The band of the C-C stretch of CH3 bonded to C (mixed with the rock of CH3 bonded to C; the higher in wavenumber of 2 such; 2 modes per cell) at the reacting site after the step O-H* + Hf(NEtMe)4 → O-Hf(NEtMe)3* + HNEtMe on Si(100)-(2×1), with one OH and one H on each dimer, and every OH on the same side of the row (1.2 nm² cell) was studied in GGA-PBEsol (remark: not checked against measurements; the product may have lower forms; rough, from few k-points), where its per-cell infrared absorption intensity summed over x and y in the surface plane equals 7.1 km/mol.
The band of the antisymmetric deformation of CH3 bonded to O (2 modes per cell) at the reacting site after the step O-HfCl3* + MeOH → O-HfCl2(OMe)* + HCl (earlier: HfCl4 binds at O-H and loses Cl as HCl) on (101) surface of α-cristobalite SiO₂ with 4.9 Q³ silanols/nm² (in-plane cell area of 1.6 nm²) was studied in GGA-PBEsol (remark: not checked against measurements; the product may have lower forms; rough, from few k-points), where its per-cell infrared absorption intensity summed over x and y in the surface plane equals 11 km/mol.
Within r2SCAN+rVV10, the band of the rock of CH3 bonded to three Ru (the higher in wavenumber of 2 such; one mode per cell) at the reacting site after the step AlMe3 → AlMe2* + Me* on ruthenium(0001) carrying a quarter monolayer of oxygen in hcp hollows, (2×2) (in-plane cell area of 1.0 nm²) (remark: not checked against measurements; the product may have lower forms) is found to have an infrared intensity I_⊥ (per cell, field perpendicular to the surface plane) of 0.0 km/mol.
The band of the Si-C stretch of CH3 bonded to Si (mixed with the rock of CH3 bonded to Si; 3 modes per cell) at the reacting site after the step N-H* + SiMe3(NMe2) → N-SiMe3* + HNMe2 on β-Si3N4(10-10) with 4.5 NH2 and 4.5 NH per nm² (1.3 nm² cell) was studied in GGA-PBEsol (remark: not checked against measurements; the product may have lower forms; rough, from few k-points), where its per-cell infrared absorption intensity summed over x and y in the surface plane equals 69 km/mol.
The band of the umbrella of CH3 bonded to Si (3 modes per cell) at the reacting site after the step SiMe3(NMe2) → SiMe3* + NMe2* on bare (010) facet of β-phase Ga₂O₃ (in-plane cell area of 1.4 nm²) was studied in r2SCAN+rVV10 (remark: not checked against measurements; the product may have lower forms), where its infrared intensity I_⊥ (per cell, field perpendicular to the surface plane) equals 15 km/mol.
Within r2SCAN+rVV10, the band of the rock of CH3 bonded to C (mixed with the rock of CH3 bonded to N; C-C stretch of CH3 bonded to C; the highest in wavenumber of 3 such; 5 modes per cell) at the reacting site after the step Hf(NEtMe)4 → Hf(NEtMe)3* + NEtMe* on bare Ge(100), with buckled dimers (p(2×2)) (1.3 nm² cell) (remark: not checked against measurements; the product may have lower forms) is found to have an infrared intensity I_⊥ (per cell, field perpendicular to the surface plane) of 9.4 km/mol.
The band of the C-C stretch of CH bonded to two C and W (mixed with the bend of CH bonded to two C and two W; bend of CH bonded to two C and W; the highest in wavenumber of 3 such; one mode per cell) at the reacting site after the step aniline → NHPh* + H* (aniline dissociates at a bond to H) on bare W(110) (1.1 nm² cell) was studied in GGA-PBEsol (remark: not checked against measurements; the product may have lower forms), where its infrared intensity I_⊥ (per cell, field perpendicular to the surface plane) equals 0.0 km/mol.
Within r2SCAN+rVV10, the band of the antisymmetric deformation of CH3 bonded to In (4 modes per cell) at the reacting site after the step O-H* + InMe3 → O-InMe2* + CH4 on hydroxylated (-111) face of monoclinic-phase HfO₂ with singly coordinated OH at 2.3 nm⁻² and bridging OH at 2.3 nm⁻² (in-plane cell area of 1.3 nm²) (remark: not checked against measurements; noisy force constants; the product may have lower forms) is found to have an infrared intensity I_⊥ (per cell, field perpendicular to the surface plane) of 1.0 km/mol.
The band of the symmetric Mo-Cl stretch of Cl bonded to three Mo (mixed with the symmetric W-Cl stretch of Cl bonded to Mo and W; one mode per cell) at the reacting site before the step WCl4* → WCl3* + Cl* (earlier: WCl5 dissociates at its bond to Cl) on Mo(110) (clean) (in-plane cell area of 1.1 nm²) was studied in GGA-PBEsol (remark: not checked against measurements), where its infrared intensity I_⊥ (per cell, field perpendicular to the surface plane) equals 1.8 km/mol.
Within r2SCAN+rVV10, the band of the wag of CH2 bonded to C and O (mixed with the umbrella of CH3 bonded to C; 3 modes per cell) at the reacting site after the step O-H* + Si(OEt)4 → O-Si(OEt)3* + EtOH on amorphous InGaZnO4 with 6.9 OH per nm² (1.2 nm² cell) (remark: not checked against measurements; one small patch, and a learned potential made the glass; the product may have lower forms) is found to have an infrared intensity I_⊥ (per cell, field perpendicular to the surface plane) of 4.0 km/mol.
The band of the bend of CH bonded to two C and Ru (mixed with the C-C stretch of CH bonded to two C and Ru; the 2nd highest in wavenumber of 6 such; one mode per cell) at the reacting site after the step Ru(EtCp)2 → C14H17Ru* + H* (Ru(EtCp)2 dissociates at a C-H bond of an ethyl's CH3) on Ir(111) surface with a (2×2) overlayer of O in fcc hollows at 0.25 ML coverage (in-plane cell area of 1.0 nm²) was studied in r2SCAN+rVV10 (remark: not checked against measurements; the product may have lower forms), where its infrared intensity I_⊥ (per cell, field perpendicular to the surface plane) equals 0.2 km/mol.